Calculated properties

Compound; Symmetry; System; Theory; Remark; Formation energy per atom [eV per atom]
Na3LiI4; R-3m; -; PET-MAD-S 1.6 (machine-learned potential); -; -1.58
CaFe4Hf; No. 216; -; rev-vdW-DF2; doubtful: it includes the strain energy of another functional's geometry; -0.02
O6Sc2SrTi; No. 26; -; MACE-MPA-0 (machine-learned potential); -; -3.27
Mg5Zn3Se6Te2; P1; P1 order with 54% unlike pairs; PET-MAD-S 1.6+D3(BJ) (machine-learned potential); -; -1.11